Calculated properties

RuCo4Ni [Amm2], (110) surface, 6.4 Å film by r2SCAN → magnetic moment 1.7 μB/atom
CdCl2-type CoCl2 [R-3m] by mTASK → magnetic moment 1.0 μB/atom
orthorhombic GaFeGe [Fddd, No. 70], (010)-oriented surface, t_film = 8.5 Å by PBEsol → magnetic moment 0.4 μB/atom
trigonal FeNaCs2H6 [P-3m1, No. 164], (11-20)-oriented surface, t_film = 12.3 Å by HSE06 → magnetic moment 0.1 μB/atom
Ni2PtCo2, (110) slab, ca. 7 Å thick, in the ordered crystal's own setting, outermost Pt sites occupied by Pd by r2SCAN → magnetic moment 1.1 μB/atom
tetragonal PdFeP [P4/nmm, No. 129], (100)-oriented surface, t_film = 10.8 Å by PBEsol → magnetic moment 0.2 μB/atom
tetragonal PdCo6 [I4/mmm, No. 139] by PBEsol → magnetic moment 1.5 μB/atom
α-PbCl2-type manganese(II) fluoride, (001)-oriented surface, t_film = 3.4 Å by vdW-DF2 (remark: not the ground state) → magnetic moment 1.7 μB/atom
Mo2NbVSe8 [Pmm2] by r2SCAN+D3(BJ) → magnetic moment 0.1 μB/atom
tetragonal ordered Y2Co2In0.5Ga0.5 [P4/m, No. 83] by HSE06 (remark: doubtful: it relaxed to a cell whose proportions differ from the given one's by over 8%) → magnetic moment 0.5 μB/atom
Mn2ZnC [R3m], (11-20) surface, 7.0 Å film by HSE06 → magnetic moment 1.5 μB/atom
tetragonal Ni2MnW [I4/mmm, No. 139], (100)-oriented surface, t_film = 3.5 Å by PBEsol → magnetic moment 0.8 μB/atom
tetragonal RuCs4O4 [I4/m, No. 87], (001)-oriented surface, t_film = 11.8 Å by r2SCAN (remark: not the ground state) → magnetic moment 0.2 μB/atom
orthorhombic Ir6VTi5 [Immm, No. 71], (001)-oriented surface, t_film = 12.1 Å by r2SCAN → magnetic moment 0.2 μB/atom
monoclinic Nb2FeTeS5 [Cm, No. 8] by HSE06 → magnetic moment 0.2 μB/atom
B1 americium phosphide, (001)-oriented surface, t_film = 11.3 Å by SCAN+rVV10 → magnetic moment 3.0 μB/atom
rhombohedral VZnLa2O6 [R-3, No. 148], (11-20)-oriented surface, t_film = 11.1 Å by r2SCAN → magnetic moment 0.1 μB/atom
cubic VCoBa2O6 [Fm-3m, No. 225] by WC (remark: doubtful: the run may have ended in a false, metastable or unconverged electronic or spin state) → magnetic moment 0.3 μB/atom
Zr2ScIr6Co3 [C2/m] by r2SCAN+rVV10 → magnetic moment 0.6 μB/atom
CoO [P63mc], (10-10) surface, 4.7 Å film by HSE06 (remark: not the ground state) → magnetic moment 1.5 μB/atom
cubic AlCo2Si [Fm-3m, No. 225], (110)-oriented surface, t_film = 3.9 Å by PBEsol → magnetic moment 0.0 μB/atom
hexagonal Ni3MnMg2 [P63/mmc, No. 194], (10-10)-oriented surface, t_film = 12.7 Å by HISS → magnetic moment 0.9 μB/atom
tetragonal CoSn2 (cobalt distannide) [I4/mcm, No. 140], (101)-oriented surface, t_film = 4.1 Å by r2SCAN+rVV10 → magnetic moment 0.4 μB/atom
monoclinic Cd2Fe7MnTa2 [Pm, No. 6] by r2SCAN → magnetic moment 1.1 μB/atom